{"compound": "PtZn2", "space_group": "P-3m1", "system": "at the lattice parameters of PtAu2", "method": "LDA (VWN)+SOC", "average DOS within approximately ±0.2 eV of the Fermi level [states/eV per atom]": 0.484, "⟨vF⟩ [10⁵ m/s]": 6.758}
{"compound": "InSbO4", "space_group": "C2/m", "method": "DFT (PBEsol)", "remark": "without LO-TO splitting", "highest phonon wavenumber at q = 0 (without LO–TO splitting) [cm^-1]": 854}
{"compound": "IrRhAl4", "space_group": "C2/m", "method": "MACE-MPA-0 (machine-learned potential)", "K0 [GPa]": 175}
{"compound": "SrPd2SiP", "space_group": "I4mm", "method": "DFT (PBEsol)", "remark": "without LO-TO splitting", "highest phonon wavenumber at q = 0 (without LO–TO splitting) [cm^-1]": 356}
{"compound": "Hf2ZnN", "space_group": "C2/m", "method": "BEEF-vdW", "average DOS within approximately ±0.4 eV of the Fermi level [states/eV per atom]": 0.409}
{"compound": "vacancy-ordered double perovskite Cs2PbCl6", "method": "r2SCAN meta-GGA", "cell length a [angstrom]": 10.54, "ρ_calc [g/cm^3]": 3.891, "mean nearest-neighbour (NN) spacing [angstrom]": 2.810, "measured": "a = 10.44 Å (K2PtCl6 type (J1_1))"}
{"compound": "FeRhCoSi", "space_group": "F-43m", "method": "HISS", "average DOS within approximately ±0.2 eV of the Fermi level [states/eV per atom]": 0.113, "spin polarization around the Fermi energy [%]": 99.59, "largest local spin magnetic moment μ_spin [Bohr magnetons]": 3.593}
{"compound": "Na4Li2PSb", "space_group": "Amm2", "method": "DFT-LDA", "computed direct band gap [eV]": 0.702}